First-principles data

zinc-blende ZnS; r2SCAN; mass per unit volume 4.13 g/cm3; decomposition energy (negative if stable) -601 meV per atom; cohesive energy per atom 3.18 eV/atom [experiment: density 4.1 g/cm³ (zinc blende, average for mineral), cohesive energy 3.11 eV per atom (zincblende)]
GaOF [Pmn2_1, #31]; r2SCAN; mass per unit volume 5.51 g/cm3; decomposition energy (negative if stable) 36 meV per atom; cohesive energy per atom 4.56 eV/atom
monoclinic Ga2S3 [Cc]; r2SCAN; mass per unit volume 3.56 g/cm3; decomposition energy (negative if stable) -32 meV per atom; cohesive energy per atom 3.72 eV/atom [experiment: density 3.65 g/cm³ (298 K), cohesive energy 3.92 eV per atom (heats of formation)]
Cu2TeBr [I-42d, #122]; r2SCAN; mass per unit volume 5.72 g/cm3; decomposition energy (negative if stable) 68 meV per atom; cohesive energy per atom 3.02 eV/atom; N(E_F) 0.88 per eV per atom
BiSr2RbO5 [Immm, #71]; r2SCAN; mass per unit volume 5.88 g/cm3; decomposition energy (negative if stable) -25 meV per atom; cohesive energy per atom 4.41 eV/atom
NiGeTeO6 [P4_2nm, #102]; r²SCAN+U; mass per unit volume 6.38 g/cm3; decomposition energy (negative if stable) -5 meV per atom
CuNbO3 [C2/m]; r²SCAN+rVV10; mass per unit volume 5.11 g/cm3; decomposition energy (negative if stable) 52 meV per atom; cohesive energy per atom 6.03 eV/atom
CuSrO2 [Cmcm, #63]; r²SCAN+U; mass per unit volume 5.33 g/cm3; decomposition energy (negative if stable) -8 meV per atom [experiment: density 5.32 g/cm³ (single crystal, X-ray density)]
TlPd2S3 [P-3m1]; r2SCAN; mass per unit volume 6.55 g/cm3; decomposition energy (negative if stable) -14 meV per atom; cohesive energy per atom 3.65 eV/atom
Fe21Mn2B6 [Fm-3m, #225]; r2SCAN; mass per unit volume 7.35 g/cm3; decomposition energy (negative if stable) 52 meV per atom; cohesive energy per atom 5.00 eV/atom; N(E_F) 0.69 per eV per atom
AlNdCaO4 [Cmcm, #63]; r²SCAN+rVV10; mass per unit volume 5.62 g/cm3; decomposition energy (negative if stable) 23 meV per atom [experiment: AlNdCaO4 (K2NiF4 type, I4/mmm): density 5.52 g/cm³]
MgCoTiAs3O12 [R3c, #161]; r²SCAN+U; mass per unit volume 3.84 g/cm3; decomposition energy (negative if stable) 46 meV per atom
Zr4TlC3 [R-3m]; r2SCAN; mass per unit volume 7.96 g/cm3; decomposition energy (negative if stable) 8 meV per atom; cohesive energy per atom 6.85 eV/atom; N(E_F) 0.22 per eV per atom
A15 V3Pt [Pm-3n]; OFR2; mass per unit volume 10.69 g/cm3; N(E_F) 1.63 per eV per atom
Cs6HgO2 [P-31m]; rev-vdW-DF2; mass per unit volume 4.00 g/cm3; decomposition energy (negative if stable) 37 meV per atom; N(E_F) 0.56 per eV per atom
AlHg2AgTe4 [I-42m, #121]; r²SCAN+rVV10; mass per unit volume 6.70 g/cm3; decomposition energy (negative if stable) 2 meV per atom; cohesive energy per atom 2.58 eV/atom
IrNiScSi3 [I4/mmm, #139]; r2SCAN; mass per unit volume 6.82 g/cm3; decomposition energy (negative if stable) 117 meV per atom; cohesive energy per atom 5.67 eV/atom; N(E_F) 0.46 per eV per atom
Hf3O [R-3c, #167]; r2SCAN; mass per unit volume 13.43 g/cm3; decomposition energy (negative if stable) 0 meV per atom; N(E_F) 0.25 per eV per atom
Ir5V [Cmmm, #65]; r2SCAN; mass per unit volume 20.00 g/cm3; decomposition energy (negative if stable) 14 meV per atom; N(E_F) 0.58 per eV per atom
V4C3H [R-3m, #166]; r2SCAN; mass per unit volume 5.78 g/cm3; decomposition energy (negative if stable) 27 meV per atom; cohesive energy per atom 6.05 eV/atom; N(E_F) 0.33 per eV per atom
SiSeS [Ima2, #46]; r²SCAN+rVV10; mass per unit volume 2.91 g/cm3; decomposition energy (negative if stable) 18 meV per atom; cohesive energy per atom 4.14 eV/atom [experiment: SiSeS (phase not stated): density 2.63 g/cm³ (orthorhombic, shock-synthesised)]
Rh6CaSi3As [P-6m2, #187]; r2SCAN; mass per unit volume 8.39 g/cm3; decomposition energy (negative if stable) 56 meV per atom; cohesive energy per atom 5.54 eV/atom; N(E_F) 0.33 per eV per atom
CuLuO2 [R-3m, #166]; r2SCAN; mass per unit volume 7.76 g/cm3; decomposition energy (negative if stable) 31 meV per atom; cohesive energy per atom 6.05 eV/atom
In4MgSc3 [I4/mmm, #139]; r²SCAN+rVV10; mass per unit volume 5.88 g/cm3; decomposition energy (negative if stable) 24 meV per atom; cohesive energy per atom 3.62 eV/atom; N(E_F) 0.47 per eV per atom